DFT results

Task: estimate the HSE06 hybrid DFT result for Al0.75Sc0.25N (wurtzite), Ca content 4.17% and Si content 4.17% of cation sites (fully relaxed, single Al32Sc12Si2Ca2N48 SQS).
Answer: ε_⊥^S (static, E ⊥ c) 9.17 and static dielectric constant parallel to c at constant strain, ε_∥^S 12.29

Q: What does HSE06 hybrid DFT give for wz-GaN with a cation-site B concentration of 25% (fully relaxed, single Ga36B12N48 SQS) (remark: not checked against measurements)?
A: The ε_⊥^S (static, E ⊥ c) is 9.62 and the static dielectric constant parallel to c at constant strain, ε_∥^S is 11.63.

Task: estimate the DFT (PBEsol) result for wurtzite AlN with Ca on 8.33% of the cation sites and Si on 8.33% of the cation sites ((0001) film at -1% biaxial strain, one quasi-random Al40Ca4Si4N48 cell) (remark: not checked against measurements).
Answer: ε_⊥^S (static, E ⊥ c) 8.76 and static dielectric constant parallel to c at constant strain, ε_∥^S 10.47

Task: estimate the r2SCAN meta-GGA result for wurtzite AlN with Zn on 8.33% of the cation sites and Hf on 8.33% of the cation sites ((0001) film at -1% biaxial strain, one quasi-random Al40Zn4Hf4N48 cell) (remark: not checked against measurements).
Answer: ε_⊥^S (static, E ⊥ c) 8.43 and static dielectric constant parallel to c at constant strain, ε_∥^S 11.13

Q: What does HSE06 hybrid DFT give for wurtzite GaN doped with Mg on 12.5% of cation sites and charge-compensated by vacancies on 4.17% of the N sites (fully relaxed, single Ga42Mg6N46 SQS) (remark: not checked against measurements)?
A: The ε_⊥^S (static, E ⊥ c) is 9.31 and the static dielectric constant parallel to c at constant strain, ε_∥^S is 10.49.

Q: What does r2SCAN meta-GGA give for AlN (wurtzite), Zn content 8.33% and Zr content 8.33% of cation sites ((0001)-oriented film at -3% biaxial strain, single Al40Zn4Zr4N48 special quasirandom structure) (remark: not checked against measurements)?
A: The ε_⊥^S (static, E ⊥ c) is 8.55 and the static dielectric constant parallel to c at constant strain, ε_∥^S is 10.92.

Q: What does DFT (PBEsol) give for AlN (wurtzite), Sr content 4.17% and Si content 4.17% of cation sites (fully relaxed, single Al44Sr2Si2N48 SQS)?
A: The ε_⊥^S (static, E ⊥ c) is 8.73 and the static dielectric constant parallel to c at constant strain, ε_∥^S is 10.90.

Task: estimate the r2SCAN+rVV10 result for wz-GaN with a cation-site Sc concentration of 29.2% (fully relaxed, single Ga34Sc14N48 SQS) (remark: not checked against measurements).
Answer: ε_⊥^S (static, E ⊥ c) 10.52 and static dielectric constant parallel to c at constant strain, ε_∥^S 12.70